With PBE0-D3(BJ)//ωB97X-D3(BJ), we obtain for the gas-phase dissociative electron attachment e⁻ + ReO(NMe2) → ReO⁻ + NMe2 (remark: not checked against measurements) a thermochemical threshold E_th(0 K) of 2.38 eV. Calculations on an O atom (neighbours In at 2.08 Å (which has 4 O), In at 2.09 Å (6 O), Ga at 2.21 Å (6 O), In at 2.60 Å (7 O); 3.53 Å from the defect) at an O vacancy (charge +1; the missing O was bonded to 2 In and 2 Ga; nearest metals In at 1.8 Å, Ga at 2.0 Å, In at 2.3 Å, Ga at 2.8 Å and Ga at 3.4 Å) in a-InGaO (In:Ga = 2:1) with LAK on r²SCAN geometries (remark: a learned potential made the glass; it may ionize in a larger cell; this form is never the stable one in HSE06) yield a s-projected atomic spin population (PAW sphere) of 0.002 electrons and a spin-up minus spin-down p occupancy of the atom's PAW sphere of 0.043 electrons. Calculations on isolated Mn_ad on θ-TaN(0001) (clean, Ta termination) with transition-state theory on RPBE with rev-vdW-DF2's prefactor (remark: the same calculation in r2SCAN+rVV10 missed its lab check on barriers; only a scale, as the barrier is under 3 kT) yield a single-path hopping rate in the most favourable direction at 25 °C of 6.8e+10 s⁻¹, a single-path hopping rate in the most favourable direction at 100 °C of 1e+11 s⁻¹, a single-path hopping rate in the most favourable direction at 250 °C of 1.7e+11 s⁻¹ and a single-path hopping rate in the most favourable direction at 400 °C of 2.3e+11 s⁻¹. With r²SCAN+rVV10 on rev-vdW-DF2 geometries, we obtain for an ordered monolayer of the carboxylic acid C13H10O2 (R-COOH → RCOO* + ½ H2, R = biphenyl-4-yl) on bare Ru(0001) (3.97 molecules per nm², 2 per cell) (remark: this kind of calculation missed its lab check; such changes were mostly too negative) a work function difference (coated minus uncoated) of -1.84 eV. Calculations on HfO2 (Pca2₁) doped with Sn at 6.25% of the cation sublattice ((001) growth plane, +2% biaxial strain, disorder represented by a single quasi-random Hf30Sn2O64 supercell) with r²SCAN+rVV10 yield a V per cation of 34.13 Å^3, a mean displacement of the anions along the polar axis from the cubic fluorite positions of 0.250 Å and a mean of the two in-plane normal stresses (positive in tension) of 8.0 GPa. With B2GP-PLYP-D3(BJ)//ωB97X-D3(BJ), we obtain for gaseous ZrF(NMe2)2 (name: bis(dimethylamido)fluorozirconium) (remark: not checked against measurements) a vertical ionization energy of 5.85 eV, an AIE of 5.78 eV, an EA_vert of 0.29 eV, an adiabatic EA of 0.35 eV and a VDE of the anion of 0.35 eV. Calculations on the reaction SiH3(nBu) → SiH2(nBu)* + H* (SiH3(nBu) = butylsilane) on clean tungsten (110) surface (cell footprint 1.13 nm², gas pressure set to 10 Pa) with transition-state theory on optB88-vdW//r²SCAN+rVV10 (remark: r2SCAN+rVV10 missed its lab check on sticking probabilities; an upper limit; no saddle was found) yield a log10 of the reactive sticking coefficient at 250 °C of 0.0. With DD-r²SCAN, we obtain for the point defect Si_N in wurtzite aluminum nitride (space group P6_3mc) (M_tot = 2 μ_B at q = +1, M_tot = 1 μ_B at q = 0) (remark: the carrier changes its orbital on the way; from an extrapolated curve; such barriers missed their lab check, and real ones can be far lower) a classical barrier to hole trapping by the defect in charge state 0, from configuration-coordinate curves of 1.79 eV. Calculations on LuAuGe (space group P6_3mc) (after r2SCAN structural relaxation) with PBEsol + Boltzmann transport with a constant mean free path (remark: not checked against measurements) yield a Δρ_⊥/ρ_0 (orbital, averaged over three axes, Bλ = 100 T·nm) of 2.6 %, a Δρ_⊥/ρ_0 (orbital, averaged over three axes, Bλ = 1000 T·nm) of 110 %, an ordinary (orbital) longitudinal magnetoresistance averaged over three axes at a field–mean-free-path product of 100 T nm of 0.60 % and an ordinary (orbital) longitudinal magnetoresistance averaged over three axes at a field–mean-free-path product of 1000 T nm of 13 %. Calculations on the recoil ejection of Cl from the surface of (2×1)-reconstructed silicon (100) surface with one chlorine atom bonded to each dimer atom (kick 50° from the outward normal at a random open azimuth to the Cl atom, which has 1 Cl-Si bond to the surface and is outermost, 1.18 nm² cell at 0 K) with r²SCAN yield a chlorine–silicon bond length to the surface before the kick of 2.06 Å and a Bader charge on the kicked Cl atom before the kick of -0.73 e. With binary-encounter-Bethe (BEB) theory on Hartree-Fock orbitals with an ωB97M-V threshold, we obtain for gaseous SiMeBr3 (name: tribromo(methyl)silane) (remark: not checked against measurements) an electron-impact ionisation rate coefficient for Maxwellian electrons at kT = 2 eV of 3.6e-16 m³/s, an electron-impact ionisation rate coefficient for Maxwellian electrons at kT = 3 eV of 3.4e-15 m³/s, an electron-impact ionisation rate coefficient for Maxwellian electrons at kT = 5 eV of 2.4e-14 m³/s and an electron-impact ionisation rate coefficient for Maxwellian electrons at kT = 10 eV of 1.2e-13 m³/s. With r²SCAN, we obtain for an O atom (bonded to 1 In and 3 Zn; 3.64 Å from the defect) at an O vacancy holding one H (charge +1; as H on metal; the missing O was bonded to 3 In; nearest metals In at 2.1 Å, In at 2.2 Å, In at 2.9 Å, In at 3.5 Å and Zn at 3.6 Å) in a-InZnO (In:Zn = 1:5) (remark: such values missed their lab check; a learned potential made the glass) a ¹⁷O quadrupole coupling C_Q (eQV_zz/h) of 2.84 MHz and an asymmetry parameter of the nuclear quadrupole interaction of 0.64. With r²SCAN+rVV10, we obtain for the etch step (*Ge)2(*GeH)Si(OH) + HBr(g) → (*Ge)2(*GeH)SiBr + H2O(g) (HBr replacing OH) on Si0.5Ge0.5(100), with OH on each dimer's Si and H on its Ge, on alternate sides of the row (at the Si that starts bonded to O at 1.66, Ge at 2.39, Ge at 2.39 and Ge at 2.46 Å, whose 1.66 Å bond breaks, 1.22 nm² cell) (remark: one random arrangement of the alloy) a Si-Br distance at the transition state (a bond that the reaction forms) of 2.66 Å, a O-H distance at the transition state (a bond that the reaction forms) of 0.99 Å, a scissile Br–H bond length in the transition structure of 2.26 Å and a scissile Si–O bond length in the transition structure of 1.96 Å. With r²SCAN+rVV10, we obtain for La-substituted wurtzite Al0.67Sc0.33N (12.5% cation-site substitution) (zero stress, one Al26Sc16La6N48 special quasirandom structure (SQS)) (remark: not checked against measurements) a lattice parameter a of 3.372 Å and a c of 5.137 Å. With ωB97M-V//ωB97X-D3(BJ), we obtain for gaseous NClBr2 (name: dibromochloroamine) an E(cation//cation) − E(cation//neutral) of -0.75 eV and an energy of the optimised anion relative to the vertically formed anion of -1.03 eV. With r²SCAN, we obtain for an In atom (bonded to 5 O; 3.23 Å from the defect) at an O vacancy holding one H (charge -1; as H on metal; the missing O was bonded to 2 In and 1 Zn; nearest metals Ga at 1.1 Å, Zn at 1.8 Å, Zn at 2.0 Å, In at 3.3 Å and Zn at 3.4 Å) in non-crystalline In–Ga–Zn oxide with [In]:[Ga]:[Zn] = 3:1:1 (remark: such values missed their lab check, which had only other elements; a learned potential made the glass; it may ionize in a larger cell; metals trap two of the electrons, and in HSE06 such forms are almost never as stable as charge +1) a quadrupole coupling constant C_Q of ¹¹⁵In of 173 MHz and an asymmetry parameter of the nuclear quadrupole interaction of 0.87.